r2SCAN run on GaSi3 (space group R-3m) finished: mean atomic volume = 21.0 Å³/atom
r2SCAN run on orthorhombic SrPt (space group Cmcm, #63) finished: mean atomic volume = 26.4 Å³/atom
r2SCAN run on monoclinic MoCo3Ni3 (space group P2_1/m, #11) finished: mean atomic volume = 11.2 Å³/atom
PBEsol run on Na3Mg3Zr7NbN14 (space group R3) finished: mean atomic volume = 11.6 Å³/atom
r2SCAN run on cubic K2RuTaO6 (space group Fm-3m, #225) finished: mean atomic volume = 12.2 Å³/atom
r²SCAN+rVV10 run on orthorhombic Mn3In2Ga2Al2Te12 (space group Pmm2, #25) finished: mean atomic volume = 32.5 Å³/atom
HSE06 run on La2AgTiO6 (space group P21/c) finished: mean atomic volume = 13.7 Å³/atom
r2SCAN run on orthorhombic Sr2Lu2O5 (space group Pnma, #62) finished: mean atomic volume = 16.3 Å³/atom
r²SCAN+rVV10 run on orthorhombic Ni2TeS (space group Pmmn, #59) finished: mean atomic volume = 16.4 Å³/atom
r2SCAN run on monoclinic BaMoS3 (space group P2_1/c, #14) finished: mean atomic volume = 23.1 Å³/atom
r2SCAN run on trigonal SnGeSi2 (space group P-3, #147) finished: mean atomic volume = 24.2 Å³/atom
r2SCAN run on monoclinic Mo4Ir5Ge (space group P2_1/m, #11) finished: mean atomic volume = 14.8 Å³/atom
r²SCAN+rVV10 run on monoclinic Bi2ZnZrO6 (space group P2_1/c, #14) finished: mean atomic volume = 13.7 Å³/atom
r2SCAN run on tetragonal YCu3Ge2 (space group P4/nmm, #129) finished: mean atomic volume = 15.8 Å³/atom
r²SCAN+U run on orthorhombic NdCuO3 (space group Imma, #74) finished: mean atomic volume = 11.2 Å³/atom
r2SCAN run on orthorhombic Ga7Ge2 (space group Amm2, #38) finished: mean atomic volume = 21.5 Å³/atom
r2SCAN run on trigonal Co2AlSi2 (space group P3m1, #156) finished: mean atomic volume = 12.0 Å³/atom
r2SCAN run on Ca3N2 (space group R-3m) finished: mean atomic volume = 21.9 Å³/atom
r2SCAN run on monoclinic Cu8Bi (space group C2/m, #12) finished: mean atomic volume = 13.9 Å³/atom
r2SCAN run on orthorhombic LiAlTiO4 (space group Imma, #74) finished: mean atomic volume = 9.8 Å³/atom
r²SCAN+rVV10 run on tetragonal K2BaTe2 (space group P4/nmm, #129) finished: mean atomic volume = 40.8 Å³/atom
r²SCAN+rVV10 run on orthorhombic BiPtTiO6 (space group Pna2_1, #33) finished: mean atomic volume = 11.8 Å³/atom
r2SCAN run on Au2GaSi2 (space group P21/m) finished: mean atomic volume = 19.2 Å³/atom
PBEsol run on orthorhombic LiFe2Mo3N6 (space group Cmcm, #63) finished: mean atomic volume = 9.2 Å³/atom
r2SCAN run on monoclinic LaZrO2 (space group C2/m, #12) finished: mean atomic volume = 15.6 Å³/atom
r²SCAN+rVV10 run on orthorhombic ZrSn2O6 (space group Pca2_1, #29) finished: mean atomic volume = 12.0 Å³/atom
r2SCAN run on tetragonal Cu4MoO5 (space group I-4, #82) finished: mean atomic volume = 13.6 Å³/atom
r2SCAN run on trigonal Sr2GeO3 (space group P-3, #147) finished: mean atomic volume = 16.8 Å³/atom
r2SCAN run on trigonal Ni3Pd13Te2 (space group P321, #150) finished: mean atomic volume = 15.2 Å³/atom
r²SCAN+rVV10 run on monoclinic ScTaO3(SO4) (space group C2/c, #15) finished: mean atomic volume = 12.2 Å³/atom
r²SCAN+D4 run on trigonal Sc2HPO (space group P3m1, #156) finished: mean atomic volume = 13.3 Å³/atom
r2SCAN run on orthorhombic SrCa2C3O (space group Pnma, #62) finished: mean atomic volume = 15.6 Å³/atom